Relaxed structures from a DFT study of a Ge vacancy near the interface of HfO2/SiO2 on Si0.5Ge0.5(001) strained to Si

They can include metastable forms and reference structures, such as a clean host or a free molecule. Learned potentials proposed many of the starting structures, and made any amorphous part.

A periodic cell (Ge39H4Hf33O130Si82, charge -4), relaxed in r2SCAN:
288
Lattice="10.8885 0 0 0 10.8885 0 1.0953 -0.3708 38.3968" pbc="T T T"
O 2.844 2.68 0.015
O 8.306 8.054 0.06
Si 4.026 3.797 0.189
Si 9.451 9.207 0.16
Si 1.589 1.677 0.292
Si 1.96 6.999 0.252
Si 4.03 9.378 0.29
Si 7.466 1.739 0.449
Si 7.196 6.909 0.369
Si 9.095 3.541 0.482
Si 2.81 0.025 1.542
Si 0.186 8.035 1.461
Si 5.627 2.674 1.568
Si 3.002 5.419 1.591
Ge 5.591 8.15 1.58
Si 8.455 10.858 1.589
Ge 0.059 2.716 1.708
Si 8.275 5.337 1.713
Ge 1.518 9.435 2.93
Si 4.238 1.312 2.952
Ge 1.539 4.121 3.012
Si 9.74 6.713 2.967
Ge 7.01 9.526 2.988
Ge 9.728 1.235 3.14
Ge 6.902 4.002 3.11
Ge 4.292 6.756 3.064
Si 2.897 2.667 4.348
Si 8.367 8.082 4.339
Si 0.146 5.408 4.444
Si 2.897 8.131 4.4
Si 5.565 10.831 4.386
Si 8.333 2.638 4.462
Ge 5.596 5.394 4.543
Ge 0.223 10.753 4.499
Ge 1.591 1.329 5.846
Ge 6.964 1.251 5.828
Si 9.696 4.01 5.827
Ge 1.549 6.749 5.818
Ge 9.652 9.404 5.848
Si 4.253 9.46 5.812
Ge 4.157 4 5.865
Ge 7.041 6.782 5.868
Ge 5.602 2.649 7.24
Si 11.025 2.644 7.233
Si 8.376 5.359 7.244
Si 5.585 8.099 7.239
Si 2.931 10.815 7.225
Si 2.859 5.396 7.28
Ge 11.048 8.063 7.278
Si 8.321 10.778 7.26
Si 9.673 1.268 8.616
Si 4.249 6.726 8.648
Ge 1.548 9.478 8.649
Ge 4.249 1.277 8.667
Ge 1.493 4.009 8.67
Ge 6.988 4.027 8.662
Ge 9.669 6.707 8.723
Ge 6.995 9.378 8.691
Si 8.323 2.59 10.028
Si 2.921 2.686 10.042
Si 2.906 8.086 10.036
Si 10.978 10.779 10.02
Ge 5.663 -0.068 10.08
Si 5.587 5.368 10.059
Ge 11.012 5.343 10.182
Si 8.316 8.005 10.19
Ge 1.563 1.221 11.311
Ge 4.29 9.42 11.446
Ge 9.541 3.947 11.543
Si 4.323 3.966 11.453
Ge 1.534 6.8 11.521
Si 9.665 9.449 11.505
Ge 6.967 1.337 11.553
Ge 6.988 6.52 11.644
Ge 11.071 2.548 12.741
Si 2.917 -0.051 12.765
Si 3.014 5.412 12.778
Si 8.328 -0.087 12.942
Ge 5.675 8.091 12.937
Si 10.992 8.139 12.945
Si 5.808 2.887 12.966
Si 8.116 4.929 13.27
Ge 1.544 4.076 14.007
Si 4.299 1.372 14.062
Si 9.504 6.714 14.185
Ge 1.684 9.431 14.235
Ge 9.697 1.301 14.317
Ge 4.203 6.795 14.342
Ge 6.998 9.5 14.493
Si 2.675 2.504 15.32
Si 8.728 3.311 15.282
Si 10.956 5.328 15.34
Si 0.574 0.183 15.532
Si 5.075 10.571 15.503
Si 8.006 7.668 15.819
O 1.61 1.397 15.895
O 9.957 4.157 15.993
Si 3.627 8.667 15.951
Si 5.771 6.715 16.142
H 0.881 5.977 16.395
O 7.841 2.793 16.577
O 3.164 3.291 16.668
H 5.47 0.233 16.836
O 4.908 7.932 16.86
O 11.192 10.369 16.994
O 5.672 5.39 17.088
O 2.49 8.751 17.172
O 8.766 7.935 17.296
Si 1.254 9.448 17.952
Si 7.854 2.781 18.21
Si 2.673 3.412 18.204
O 1.136 3.984 18.309
O 10.1 5.897 18.291
Si 5.424 4.711 18.516
Si 9.758 7.468 18.497
O 11.139 8.31 18.538
O 6.459 3.48 18.647
O 9.286 3.426 18.689
O 3.862 4.359 18.826
O 7.658 1.345 18.936
O 2.777 1.961 18.896
Si 10.557 4.454 18.891
O 1.903 10.339 19.14
O 5.955 5.696 19.69
Si 2.151 0.865 19.909
O 8.997 7.66 19.95
O 6.811 10.033 20.16
O 0.679 1.457 20.293
Si 7.659 0.535 20.351
O 10.759 4.668 20.474
O 9.259 0.292 20.594
O 3.033 0.68 21.227
Si 6.459 5.218 21.161
Si 10.43 1.087 21.349
O 7.912 4.582 21.404
Si 9.282 7.986 21.517
Hf 6.114 8.8 21.523
O 7.188 1.225 21.737
O 5.367 4.171 21.777
O 10.495 8.924 21.779
O 6.462 6.683 21.884
O 3.377 5.772 22.031
Hf 9.821 4.488 22.141
O 10.031 2.443 22.21
O 4.255 8.254 22.212
O 7.955 8.601 22.332
O 9.421 6.607 22.421
O 1.653 7.712 22.43
O 2.883 3.209 22.462
O 10.945 0.258 22.645
Si 3.978 4.364 22.555
Si 3.112 7.208 22.687
O 5.582 10.237 22.779
Hf 3.204 1.168 23.198
Hf 0.77 9.259 23.374
O 11.363 4.826 23.457
O 2.636 9.985 23.563
Hf 6.702 0.89 23.673
O 5.111 2.004 23.666
Hf 7.662 6.67 23.661
O 1.487 1.842 23.964
O 8.426 2.048 24.247
O 3.978 4.552 24.229
O 6.529 5.057 24.161
Hf 10.426 1.551 24.27
O 8.914 4.905 24.28
Hf 4.522 9.242 24.346
O 3.422 7.224 24.358
O 5.959 7.653 24.383
Hf 1.938 3.745 24.536
O 11.53 7.859 24.916
Hf 10.525 6.044 25.019
O 8.8 7.516 25.1
O 6.244 10.221 25.117
O 10.67 10.614 25.053
O 3.759 0.436 25.257
Hf 7.524 3.632 25.318
Hf 5.103 5.991 25.316
O 10.994 3.098 25.601
Hf 4.491 2.376 25.726
O 6.588 1.734 25.767
O 1.444 5.533 25.791
O 5.649 4.12 26.319
Hf 2.206 7.385 26.294
O 3.749 8.866 26.268
O 2.683 3.059 26.353
O 6.74 6.376 26.662
O 3.815 6.114 26.842
O 8.591 9.845 26.815
O 9.848 6.062 26.913
Hf 6.769 -0.12 26.969
Hf 8.33 7.681 27.064
Hf 10.53 10.431 27.081
Hf 3.09 10.596 27.12
O 1.455 0.811 27.165
O 8.03 3.812 27.214
O 1.309 9.161 27.157
O 9.925 1.47 27.359
Hf 0.942 2.756 27.476
O 4.737 0.932 27.609
O 6.483 8.929 27.846
Hf 6.526 4.977 28.189
O 10.012 8.046 28.293
O 1.968 6.962 28.377
O 7.263 1.195 28.472
O 10.379 3.956 28.536
Hf 8.871 2.534 28.657
O 2.183 3.913 28.686
O 4.881 3.794 28.834
Hf 3.413 5.534 28.802
O 8.071 6.223 28.858
Hf 9.993 5.916 28.998
O 2.822 9.773 29.117
O 5.255 6.48 29.163
O 10.66 10.385 29.196
Hf 0.889 8.572 29.252
Hf 5.562 1.927 29.418
O 0.946 1.924 29.684
O 7.293 3.513 29.697
Hf 5.776 8.424 29.656
O 5.404 10.562 29.994
O 3.713 1.558 30.178
O 11.073 7.011 30.411
Hf 2.383 3.045 30.5
O 9.277 1.907 30.571
O 2.95 5.205 30.717
O 7.389 8.281 30.654
Hf 3.584 10.41 30.797
Hf 10.916 0.545 30.874
O 9.536 4.674 31.099
O 4.411 8.527 31.197
O 1.007 9.409 31.187
O 5.859 2.527 31.538
Hf 7.924 3.266 31.659
O 1.967 0.897 31.927
O 1.085 3.743 31.97
Si 7.727 8.457 32.218
Si 10.591 4.531 32.296
O 3.53 3.431 32.383
O 7.092 4.946 32.4
Hf 11.186 7.917 32.414
O 9.192 7.909 32.487
O 9.904 0.115 32.579
O 2.404 7.261 32.584
O 7.471 9.999 32.621
Si 4.856 2.639 32.818
Hf 2.528 5.229 32.753
O 7.843 1.753 32.947
O 11.245 5.863 32.931
O 3.237 9.877 33.034
O 6.541 7.625 33.053
Si 8.433 0.286 33.219
O 4.275 1.168 33.221
Hf 4.075 7.997 33.242
Si 2.77 0.512 33.304
O 4.755 5.991 33.255
O 9.838 3.597 33.425
Si 6.402 5.976 33.396
O 5.448 3.342 34.178
O 11.195 8.727 34.25
O 1.94 0.8 34.628
O 2.477 5.215 34.726
O 8.299 0.087 34.847
O 7.207 5.868 34.821
Si 10.022 3.443 35.072
O 3.452 7.637 35.128
O 11.542 2.889 35.446
O 8.825 2.512 35.605
O 9.662 4.918 35.615
O 9.276 7.463 35.579
O 3.51 2.537 35.676
Si 5.136 2.798 35.698
Si 2.483 6.467 35.744
Si 10.778 8.133 35.681
O 6.226 1.571 35.815
Si 1.984 1.945 35.781
Si 8.502 6.057 35.795
Si 7.838 1.244 35.873
O 11.857 6.981 36.032
O 5.464 3.759 36.981
O 10.826 9.179 36.961
O 1.898 1.208 37.224
O 2.89 5.877 37.211
O 7.879 5.947 37.294
O 8.147 0.752 37.372
H 10.664 3.595 37.547
H 5.74 9.566 37.45
O 4.008 7.895 38.24

A periodic cell (Ge39H4Hf33O130Si82, charge -4), relaxed in r2SCAN:
288
Lattice="10.8885 0 0 0 10.8885 0 1.0953 -0.3708 38.3968" pbc="T T T"
O 2.847 2.748 0.019
O 8.305 8.123 0.063
Si 4.034 3.863 0.183
Si 9.461 9.265 0.161
Si 1.6 1.734 0.291
Si 1.97 7.048 0.253
Si 4.037 9.432 0.256
Si 7.478 1.8 0.449
Si 7.209 6.964 0.366
Si 9.11 3.611 0.461
Si 2.833 0.088 1.519
Si 0.201 8.1 1.456
Si 8.473 0.037 1.593
Si 5.643 2.75 1.564
Si 3.022 5.488 1.598
Ge 5.599 8.217 1.558
Ge 0.071 2.791 1.692
Si 8.302 5.409 1.703
Si 4.25 1.381 2.934
Ge 1.536 9.512 2.907
Ge 1.545 4.196 3
Si 9.754 6.79 2.96
Ge 7.012 9.597 2.97
Ge 9.745 1.318 3.132
Ge 6.922 4.091 3.093
Ge 4.311 6.836 3.06
Si 2.91 2.744 4.329
Si 8.379 8.166 4.328
Si 5.58 0.026 4.37
Si 8.35 2.732 4.449
Si 0.166 5.493 4.433
Si 2.911 8.22 4.387
Ge 5.628 5.483 4.534
Ge 0.25 10.837 4.475
Ge 1.608 1.41 5.831
Ge 6.97 1.357 5.794
Ge 4.175 4.082 5.832
Si 9.713 4.105 5.816
Ge 1.56 6.846 5.796
Si 4.27 9.549 5.801
Ge 9.675 9.504 5.82
Ge 7.061 6.877 5.867
Si 2.948 0.02 7.222
Si 8.337 0.01 7.206
Si 11.052 2.741 7.214
Ge 5.623 2.753 7.223
Si 8.395 5.449 7.241
Si 2.911 5.516 7.232
Si 5.606 8.208 7.234
Ge 11.045 8.149 7.258
Si 9.686 1.371 8.586
Ge 1.549 4.123 8.602
Si 4.334 6.763 8.633
Ge 7.074 9.487 8.641
Ge 1.561 9.561 8.627
Ge 4.259 1.39 8.662
Ge 6.93 4.186 8.654
Ge 9.606 6.88 8.716
Ge 5.697 0.012 10.036
Si 10.966 -0.034 9.992
Si 8.307 2.733 9.96
Si 2.974 2.856 10.04
Si 2.97 8.15 9.964
Ge 11.047 5.486 10.052
Si 5.848 5.724 10.163
Si 8.066 7.959 10.234
Ge 1.541 1.378 11.207
Si 9.584 9.47 11.344
Si 4.394 4.229 11.366
Ge 9.479 4.223 11.385
Ge 1.589 6.871 11.433
Ge 4.447 9.369 11.401
Ge 7.03 1.41 11.51
Si 2.978 0.043 12.625
Ge 10.984 2.709 12.684
Ge 7.934 5.803 12.743
Si 3.014 5.525 12.791
Ge 5.998 7.869 12.821
Si 11.007 8.221 12.757
Si 8.348 -0.073 12.876
Si 5.618 2.815 12.861
Ge 1.542 4.117 13.973
Ge 1.597 9.617 13.99
Si 4.247 1.343 14.121
Si 9.635 6.877 14.133
Ge 9.711 1.31 14.226
Si 6.936 4.179 14.273
Ge 4.274 6.892 14.331
Ge 7.037 9.489 14.433
Si 2.617 2.537 15.335
Si 10.852 5.254 15.281
Si 8.649 3.038 15.425
Si 5.056 10.434 15.439
Si 0.539 0.213 15.472
Si 3.264 8.787 15.46
Si 5.853 5.755 15.667
Si 8.26 7.862 15.791
O 1.551 1.425 15.896
O 9.796 4.128 15.901
O 7.075 6.77 16.087
H 0.688 5.913 16.393
O 3.076 3.333 16.685
H 5.324 -0.023 16.845
O 8.08 2.306 16.774
O 2.504 8.672 16.948
O 11.218 10.27 16.878
O 5.162 5.412 17.102
O 8.928 8.085 17.289
Si 1.311 9.364 17.825
Si 2.601 3.381 18.234
Si 7.862 2.728 18.317
O 10.053 5.911 18.315
O 6.467 3.544 18.367
O 1.079 3.982 18.359
Si 5.314 4.668 18.512
Si 9.819 7.503 18.521
O 11.261 8.241 18.514
O 2.681 1.888 18.821
O 9.249 3.461 18.774
O 3.813 4.207 18.954
Si 10.517 4.487 18.953
O 1.999 10.255 18.984
O 7.548 1.431 19.2
O 5.906 5.622 19.676
Si 2.1 0.76 19.807
O 9.066 7.742 19.961
O 0.595 1.264 20.178
O 6.705 10.048 20.25
Si 7.589 0.503 20.515
O 10.725 4.709 20.527
O 9.181 0.204 20.732
O 2.982 0.607 21.138
Si 6.372 5.21 21.18
Si 10.43 1.003 21.354
O 7.823 4.536 21.372
O 4.133 8.171 21.542
Si 9.226 7.983 21.568
Hf 5.965 8.841 21.616
O 5.298 4.132 21.781
O 7.116 1.203 21.881
O 3.26 5.735 21.897
O 6.363 6.656 21.926
O 10.407 8.92 21.954
Hf 9.698 4.441 22.135
O 10.043 2.39 22.172
O 9.347 6.557 22.401
O 1.668 7.739 22.418
O 7.876 8.545 22.356
O 2.835 3.156 22.463
Si 3.877 4.373 22.489
Si 3.172 7.255 22.472
O 11.097 0.264 22.631
O 5.354 10.262 22.898
Hf 3.201 0.983 23.074
O 11.269 4.779 23.429
Hf 0.814 9.211 23.436
O 2.677 9.976 23.602
Hf 7.607 6.69 23.688
Hf 6.634 0.913 23.792
O 4.909 1.97 23.828
O 1.632 1.787 24.035
O 3.669 7.273 24.071
O 3.837 4.608 24.153
O 6.458 5.062 24.152
Hf 10.471 1.529 24.25
O 8.435 2.037 24.287
O 8.849 4.873 24.267
Hf 1.854 3.812 24.433
O 6.033 7.71 24.525
Hf 4.664 9.32 24.728
O 11.5 7.818 24.948
Hf 10.439 6.022 25.009
O 8.818 7.456 25.113
O 6.569 10.227 25.082
O 10.7 10.628 25.068
Hf 7.478 3.637 25.332
Hf 5.014 5.99 25.266
O 3.813 0.369 25.399
O 11.02 3.046 25.551
O 1.401 5.46 25.704
O 6.55 1.76 25.795
Hf 4.52 2.261 25.976
O 2.698 3.067 26.196
O 3.405 8.688 26.196
O 5.568 4.074 26.276
Hf 2.012 7.27 26.439
O 6.746 6.289 26.643
O 3.728 6.089 26.824
O 9.924 6.026 26.931
O 8.648 9.75 26.869
Hf 6.628 -0.262 27.051
Hf 8.361 7.638 27.111
Hf 10.512 10.429 27.106
O 1.576 0.777 27.235
O 8.011 3.762 27.218
Hf 3.159 10.405 27.233
O 1.198 9.088 27.291
O 9.997 1.473 27.368
Hf 0.984 2.684 27.445
O 4.722 1.121 27.686
O 6.696 8.736 27.936
Hf 6.543 4.97 28.188
O 9.963 7.919 28.437
O 7.278 1.145 28.482
O 10.416 3.897 28.534
O 1.85 6.818 28.457
Hf 8.878 2.483 28.667
O 2.276 3.762 28.654
O 4.917 3.793 28.846
Hf 3.419 5.452 28.811
O 8.084 6.121 28.882
Hf 10.018 5.846 29.067
O 5.229 6.447 29.152
O 2.801 9.664 29.216
O 10.606 10.345 29.237
Hf 11.701 8.529 29.339
Hf 5.615 1.933 29.446
O 0.945 1.868 29.729
O 7.309 3.468 29.715
Hf 5.824 8.352 29.681
O 5.428 10.477 29.901
O 3.778 1.51 30.25
Hf 2.391 2.96 30.527
O 11.063 6.945 30.513
O 9.271 1.88 30.594
O 2.924 5.13 30.71
O 7.399 8.175 30.737
Hf 3.649 10.363 30.826
Hf 10.9 0.505 30.915
O 9.56 4.648 31.099
O 4.478 8.503 31.253
O 0.918 9.38 31.255
O 5.872 2.536 31.568
Hf 7.935 3.245 31.682
O 1.985 0.861 31.943
O 1.092 3.701 31.991
Si 10.604 4.496 32.307
Si 7.725 8.42 32.29
O 3.526 3.395 32.416
O 7.119 4.947 32.414
Hf 11.176 7.867 32.473
O 9.897 0.127 32.638
O 2.419 7.225 32.591
O 9.185 7.878 32.594
O 7.471 9.977 32.637
Si 4.865 2.621 32.842
Hf 2.531 5.194 32.769
O 7.817 1.735 32.973
O 11.254 5.809 32.983
O 3.26 9.851 33.044
O 6.529 7.611 33.136
O 4.301 1.143 33.247
Si 8.416 0.273 33.25
Si 2.792 0.487 33.318
O 4.762 5.952 33.27
Hf 4.091 7.963 33.267
O 9.817 3.566 33.419
Si 6.409 5.948 33.426
O 5.461 3.342 34.19
O 11.231 8.721 34.286
O 1.965 0.784 34.643
O 2.478 5.207 34.746
O 7.218 5.834 34.848
O 8.261 0.075 34.878
Si 10.017 3.429 35.066
O 3.455 7.626 35.15
O 11.539 2.875 35.43
O 8.818 2.509 35.61
O 9.675 4.91 35.607
O 9.294 7.46 35.598
O 3.51 2.555 35.679
Si 5.134 2.818 35.712
Si 10.794 8.134 35.709
Si 1.99 1.949 35.776
Si 8.521 6.051 35.804
Si 2.485 6.458 35.764
Si 7.824 1.25 35.892
O 6.214 1.587 35.856
O 11.864 6.977 36.077
O 5.465 3.807 36.972
O 10.843 9.21 36.962
O 1.904 1.236 37.23
O 2.909 5.884 37.232
O 7.908 5.959 37.306
O 8.149 0.776 37.393
H 5.736 9.608 37.406
H 10.677 3.656 37.523
O 4.008 7.947 38.225

A periodic cell (Ge39H4Hf33O130Si82, charge -4), relaxed in r2SCAN:
288
Lattice="10.8885 0 0 0 10.8885 0 1.0953 -0.3708 38.3968" pbc="T T T"
O 2.916 2.594 0.006
O 8.389 7.965 0.066
Si 4.075 3.736 0.187
Si 2.013 6.939 0.247
Si 9.503 9.149 0.167
Si 1.644 1.612 0.282
Si 4.106 9.303 0.289
Si 7.516 1.677 0.44
Si 7.252 6.846 0.374
Si 9.159 3.47 0.483
Si 0.253 7.977 1.46
Si 2.875 10.84 1.529
Si 5.688 2.611 1.565
Si 3.052 5.347 1.584
Ge 5.662 8.082 1.593
Si 8.504 10.79 1.585
Ge 0.125 2.643 1.71
Si 8.333 5.263 1.708
Si 4.312 1.23 2.942
Ge 1.604 9.352 2.928
Ge 1.612 4.038 3.013
Si 9.813 6.632 2.953
Ge 7.085 9.448 2.994
Ge 9.806 1.142 3.131
Ge 6.979 3.915 3.11
Ge 4.373 6.656 3.053
Si 2.977 2.581 4.344
Si 8.448 7.995 4.334
Si 0.22 5.325 4.434
Si 2.989 8.032 4.386
Si 5.644 10.751 4.382
Si 8.417 2.546 4.454
Ge 5.672 5.295 4.547
Ge 0.303 10.66 4.494
Ge 1.683 1.23 5.836
Ge 7.061 1.156 5.819
Si 9.788 3.91 5.816
Ge 1.645 6.647 5.797
Ge 9.747 9.297 5.847
Si 4.351 9.355 5.795
Ge 4.24 3.895 5.877
Ge 7.132 6.682 5.857
Si 0.234 2.544 7.221
Ge 5.7 2.538 7.239
Si 8.479 5.262 7.23
Si 5.684 7.999 7.231
Si 3.023 10.696 7.201
Si 2.93 5.294 7.283
Ge 0.276 7.959 7.265
Si 8.423 10.68 7.251
Ge 4.366 1.113 8.642
Si 9.789 1.159 8.606
Ge 7.088 3.932 8.637
Si 4.322 6.639 8.626
Ge 1.65 9.374 8.649
Ge 1.577 3.89 8.685
Ge 9.825 6.572 8.7
Ge 7.129 9.253 8.675
Si 3.028 2.52 9.987
Si 8.45 2.502 9.986
Si 5.683 5.298 10.001
Si 11.099 10.672 10.032
Si 8.493 7.887 10.138
Si 2.987 7.981 10.053
Ge 5.758 10.636 10.076
Ge 11.089 5.198 10.239
Ge 1.691 1.105 11.336
Si 4.396 3.849 11.331
Ge 7.111 1.184 11.45
Ge 7.149 6.43 11.549
Ge 4.396 9.262 11.504
Si 9.827 9.311 11.521
Ge 9.536 3.844 11.613
Ge 1.654 6.67 11.556
Ge 11.163 2.457 12.712
Si 3.119 -0.096 12.807
Si 5.946 2.781 12.787
Si 3.182 5.258 12.755
Si 8.464 10.707 12.876
Ge 5.821 7.904 12.959
Si 11.09 7.959 13.022
Si 7.755 4.62 13.303
Ge 1.6 4.021 13.971
Si 4.46 1.405 14.126
Ge 5.121 5.84 14.054
Si 9.417 6.602 14.156
Ge 1.868 9.331 14.25
Ge 9.819 1.18 14.288
Ge 7.086 9.477 14.405
Si 8.734 3.154 15.224
Si 2.744 2.516 15.337
Si 10.921 5.237 15.266
Si 5.253 10.583 15.548
Si 0.701 0.102 15.559
O 1.749 1.318 15.848
Si 8.12 7.817 15.812
O 9.961 4.022 15.906
Si 3.608 8.829 15.985
Si 5.067 6.894 16.127
H 0.846 5.863 16.338
O 6.685 7.193 16.362
O 7.864 2.596 16.514
O 3.112 3.317 16.719
H 5.743 0.216 16.86
O 11.295 10.376 17.054
O 8.935 8.112 17.229
O 4.671 5.954 17.402
O 2.673 8.954 17.36
O 6.307 3.871 18.046
Si 7.657 2.955 18.092
Si 1.311 9.48 18.074
Si 2.54 3.362 18.238
O 10.059 5.945 18.211
O 0.999 3.938 18.299
Si 5.115 4.875 18.506
Si 9.809 7.524 18.461
O 11.249 8.256 18.547
O 9.088 3.566 18.619
O 2.601 1.866 18.826
Si 10.432 4.493 18.844
O 3.71 4.212 19.009
O 7.264 1.709 19.064
O 1.79 10.311 19.366
O 5.826 5.668 19.721
O 8.999 7.729 19.886
Si 2.066 0.893 19.997
O 6.675 10.219 20.167
Si 7.482 0.75 20.371
O 0.618 1.515 20.405
O 10.629 4.712 20.426
O 9.107 0.541 20.464
Si 6.366 5.284 21.193
O 3.03 0.8 21.259
Si 10.276 1.19 21.364
O 7.828 4.668 21.427
Si 9.242 8.067 21.462
Hf 6.044 8.928 21.522
O 10.462 9.002 21.706
O 7.103 1.343 21.82
O 5.301 4.234 21.84
O 6.384 6.78 21.856
O 3.324 5.863 22.022
Hf 9.753 4.577 22.133
O 9.925 2.547 22.236
O 4.185 8.353 22.203
O 7.907 8.695 22.257
O 9.362 6.701 22.392
O 1.583 7.791 22.432
O 2.804 3.299 22.483
Si 3.896 4.454 22.576
O 10.672 0.302 22.667
Si 3.047 7.297 22.679
O 5.516 10.326 22.809
Hf 3.143 1.262 23.238
O 11.298 4.903 23.448
Hf 0.681 9.341 23.361
Hf 7.596 6.751 23.63
O 2.538 10.075 23.558
Hf 6.631 0.965 23.739
O 5.053 2.094 23.715
O 1.376 1.9 23.908
O 3.889 4.66 24.243
O 6.464 5.148 24.156
Hf 10.336 1.618 24.298
O 8.349 2.127 24.285
O 8.846 4.985 24.265
O 3.358 7.317 24.352
O 5.898 7.735 24.369
Hf 4.441 9.318 24.352
Hf 1.867 3.794 24.541
O 11.459 7.936 24.903
Hf 10.463 6.118 25.002
O 10.634 -0.208 25.073
O 8.729 7.586 25.082
O 6.164 10.278 25.149
O 3.688 0.491 25.27
Hf 7.452 3.716 25.319
Hf 5.044 6.075 25.314
O 10.937 3.163 25.615
O 6.522 1.797 25.805
Hf 4.416 2.44 25.754
O 1.378 5.608 25.782
O 5.583 4.193 26.31
Hf 2.14 7.447 26.286
O 3.693 8.922 26.275
O 2.61 3.131 26.371
O 6.685 6.432 26.663
O 3.752 6.183 26.839
O 8.534 9.906 26.811
O 9.783 6.125 26.899
Hf 6.705 -0.071 26.993
Hf 3.032 -0.245 27.137
Hf 8.271 7.741 27.054
Hf 10.474 10.481 27.088
O 1.402 0.864 27.181
O 7.972 3.869 27.213
O 1.255 9.212 27.163
O 9.871 1.521 27.362
Hf 0.885 2.808 27.488
O 4.681 0.97 27.625
O 6.451 8.962 27.855
Hf 6.471 5.029 28.19
O 9.955 8.102 28.289
O 1.901 7.006 28.375
O 7.215 1.241 28.489
O 10.322 4.01 28.537
Hf 8.815 2.587 28.656
O 2.126 3.969 28.696
O 4.829 3.829 28.829
Hf 3.352 5.589 28.794
O 8.017 6.27 28.859
Hf 9.94 5.973 28.982
O 2.769 9.809 29.126
O 5.202 6.519 29.159
O 10.616 10.432 29.203
Hf 0.836 8.617 29.256
Hf 5.518 1.977 29.423
O 0.911 1.974 29.691
O 7.246 3.566 29.702
Hf 5.75 8.452 29.666
O 5.367 10.579 29.988
O 3.678 1.584 30.186
O 11.017 7.05 30.409
Hf 2.36 3.085 30.497
O 9.237 1.946 30.564
O 2.928 5.244 30.718
O 7.359 8.292 30.669
Hf 3.553 10.431 30.8
Hf 10.885 0.588 30.876
O 9.502 4.693 31.123
O 4.382 8.547 31.201
O 0.967 9.438 31.191
O 5.832 2.546 31.537
Hf 7.893 3.295 31.659
O 1.936 0.917 31.932
O 1.067 3.772 31.968
Si 7.699 8.486 32.23
Si 10.568 4.547 32.307
O 3.513 3.461 32.381
O 7.067 4.973 32.408
Hf 11.158 7.94 32.417
O 9.166 7.948 32.508
O 9.875 0.146 32.571
O 2.379 7.286 32.589
O 7.437 10.033 32.609
Si 4.831 2.659 32.819
Hf 2.504 5.254 32.75
O 11.221 5.885 32.933
O 7.818 1.785 32.955
O 3.213 9.894 33.034
O 6.52 7.654 33.076
Si 8.405 0.313 33.21
O 4.247 1.188 33.215
Hf 4.052 8.017 33.249
Si 2.744 0.529 33.302
O 4.739 6.014 33.265
O 9.845 3.597 33.441
Si 6.385 6.002 33.41
O 5.439 3.343 34.181
O 11.191 8.727 34.262
O 1.926 0.804 34.633
O 2.467 5.211 34.72
O 8.294 0.088 34.834
O 7.202 5.879 34.828
Si 10.03 3.438 35.084
O 3.438 7.64 35.137
O 11.55 2.888 35.466
O 8.837 2.504 35.622
O 9.664 4.913 35.626
O 9.276 7.458 35.591
O 3.515 2.533 35.686
Si 5.143 2.787 35.699
Si 2.482 6.455 35.745
Si 10.782 8.119 35.688
O 6.235 1.562 35.816
Si 1.99 1.94 35.792
Si 8.503 6.05 35.8
Si 7.847 1.234 35.875
O 11.855 6.963 36.04
O 5.487 3.739 36.985
O 10.847 9.158 36.974
O 1.926 1.18 37.225
O 2.904 5.843 37.199
O 7.889 5.92 37.3
O 8.168 0.715 37.363
H 5.826 9.483 37.451
H 10.728 3.53 37.551
O 4.093 7.812 38.24
